Computed values

crystal	symmetry	method	distance to the next valence band [eV]
Hf6CoBr15	Im-3m	r2SCAN+rVV10	0.00
HgTl2F8	C2/m	r2SCAN	0.64
HfBa4N4	P-1	r2SCAN	0.21
Cs2NaYCl6	Fm-3m	r2SCAN+rVV10	0.00
SnCa3S4	P4/mmm	r2SCAN	2.79
Cu2ZrTeSe2	C2/m	r2SCAN	0.44
Ba5I2O12	Pnma	r2SCAN	0.00
Be2HgRb2Br6	P-1	r2SCAN+rVV10	0.66
C7H5N	C2/c	r2SCAN+rVV10	0.13
Cs2TiS3	Cmcm	r2SCAN+rVV10	0.00
Ca6Te5Se	C2/m	r2SCAN+rVV10	0.00
Mg4P6N12Se	I-43m	r2SCAN	0.00